According to PBE, TiTaCo<sub>8</sub>Cu<sub>2</sub> [R3m, #160] (uniaxially strained by -3% along [0001], zero transverse strain) has a near-Fermi-level density of states (DOS, window half-width ≈ 0.4 eV) of 1.213 states/eV per atom, an electron spin polarization in an energy window around E<sub>F</sub> of -46.06 % and a maximum site-projected spin moment of 0.989 Bohr magnetons. According to SCAN, γ′-Fe4C [Pm-3m] (+2.4% uniaxial strain along [110]) has a near-Fermi-level density of states (DOS, window half-width ≈ 0.2 eV) of 0.632 states/eV per atom, an electron spin polarization in an energy window around E<sub>F</sub> of -59.30 % and a maximum site-projected spin moment of 3.102 Bohr magnetons. According to PBEsol, Al<sub>2</sub>PAs [P-4m2, #115] has a lowest zone-center optical phonon frequency (negative if imaginary) of 113.3 cm^-1. According to PET-OMat-S (machine-learned potential), WP [Fm-3m, #225] (under 10 GPa pressure) has an enthalpy relative to the WC-type phase of 813.4 meV/atom. According to PBEsol, GaAlAsSb [P3m1] (+2% biaxial strain in the (0001) plane, other dimensions held) has a lowest zone-center optical phonon frequency (negative if imaginary) of 49.44 cm^-1. According to CHGNet 0.3.0 (machine-learned potential), In2Ga3N5 [R-3m] has a volume per atom of 11.0 Å³/atom. According to r²SCAN, sinoite (Si<sub>2</sub>N<sub>2</sub>O) has a computed band-gap energy of 5.56 eV. According to PBEsol, TiNbN2 [C2/m] (-3% biaxial strain in the (001) plane) has a computed band-gap energy of 0.00 eV. According to PET-OMat-S (machine-learned potential), HgSbS<sub>2</sub> [R-3m, #166] has an elastic stiffness coefficient c<sub>11</sub> of 75.63 GPa, an elastic stiffness coefficient c<sub>12</sub> of 42.74 GPa, an elastic stiffness coefficient c<sub>13</sub> of 38.51 GPa, an elastic stiffness coefficient c<sub>33</sub> of 64.79 GPa and an elastic stiffness coefficient c<sub>44</sub> of -2.47 GPa. At the PBE level, Pd<sub>2</sub>Co<sub>2</sub>GeSi [P-6m2, #187] (remark: not the ground state) shows a computed band-gap energy of 0.00 eV. At the PBE+D3(BJ) level, In8Se5S3 [Cm] shows a volume per atom of 28.1 Å³/atom. According to PBE, Sr<sub>2</sub>PbSnO<sub>6</sub> [C2/m, #12] (lattice fixed to that of Ba<sub>2</sub>PbSnO<sub>6</sub>) has an avg. NN distance r<sub>NN</sub> of 2.237 angstrom and a ⟨d⟩ from the Sr site to its 12 NNs of 3.046 angstrom.